{"compound": "Sc2SnC", "space_group": "R-3m", "method": "MS-PBEl", "near-Fermi-level density of states (DOS, window half-width ≈ 0.2 eV) [states/eV per atom]": 0.331, "mean Fermi speed [10⁵ m/s]": 5.693}
{"compound": "niobium titanium silicide NbTiSi2", "space_group": "Pmn2_1", "method": "LAK", "near-Fermi-level density of states (DOS, window half-width ≈ 0.2 eV) [states/eV per atom]": 0.479}
{"compound": "intermetallic Ta3W2Nb", "space_group": "Cmm2", "method": "LDA", "near-Fermi-level density of states (DOS, window half-width ≈ 0.2 eV) [states/eV per atom]": 0.873}
{"compound": "barium magnesium silicide BaMgSi", "space_group": "P4/nmm", "method": "HSE", "near-Fermi-level density of states (DOS, window half-width ≈ 0.2 eV) [states/eV per atom]": 0.077}
{"compound": "CoAuBi3", "space_group": "P21/m", "system": "+1% biaxial strain in the (001) plane", "method": "rev-vdW-DF2", "near-Fermi-level density of states (DOS, window half-width ≈ 0.2 eV) [states/eV per atom]": 0.615}
{"compound": "molybdenum monoarsenide", "space_group": "P4/nmm", "system": "with the lattice vectors of MoSi", "method": "rSCAN", "near-Fermi-level density of states (DOS, window half-width ≈ 0.2 eV) [states/eV per atom]": 0.424, "mean Fermi speed [10⁵ m/s]": 6.346}
{"compound": "vanadium germanide V5Ge", "space_group": "Cmmm", "method": "mBEEF", "near-Fermi-level density of states (DOS, window half-width ≈ 0.2 eV) [states/eV per atom]": 0.857}
{"compound": "indium gallium germanide InGa2Ge", "space_group": "P4/mmm", "method": "HSE", "remark": "doubtful", "near-Fermi-level density of states (DOS, window half-width ≈ 0.2 eV) [states/eV per atom]": 0.417, "mean Fermi speed [10⁵ m/s]": 11.49}
{"compound": "titanium oxide Ti3O4", "space_group": "I4/mmm", "method": "rVV10", "near-Fermi-level density of states (DOS, window half-width ≈ 0.2 eV) [states/eV per atom]": 0.332}
{"compound": "Zr2RuIn", "space_group": "P4/mmm", "method": "optB86b-vdW", "near-Fermi-level density of states (DOS, window half-width ≈ 0.2 eV) [states/eV per atom]": 0.869, "mean Fermi speed [10⁵ m/s]": 2.749}
{"compound": "scandium zinc gallium germanide Sc3ZnGa3Ge2", "space_group": "P-62m", "method": "GGA-PBEsol", "near-Fermi-level density of states (DOS, window half-width ≈ 0.2 eV) [states/eV per atom]": 0.449, "G_VRH [GPa]": 46.47, "VRH Young's modulus [GPa]": 119.2, "elastic stiffness coefficient c11 [GPa]": 150.2, "elastic stiffness coefficient c12 [GPa]": 66.91, "elastic stiffness coefficient c13 [GPa]": 57.54}
{"compound": "Al4Ba2Si3Ge", "space_group": "P-4m2", "method": "r²SCAN", "near-Fermi-level density of states (DOS, window half-width ≈ 0.2 eV) [states/eV per atom]": 0.330}